the transition state of the gas-phase ligand exchange Cu(P(CH3)3)(acac) + Zn(C2H5)2 → Cu(P(CH3)3)(C2H5) + Zn(C2H5)(acac) (singlet path; acac: acetylacetonate) was studied in ωB97X-D3(BJ), where its Zn-O distance (forming bond) equals 2.07 Å and its Zn-O Mayer bond order (forming bond) equals 0.40.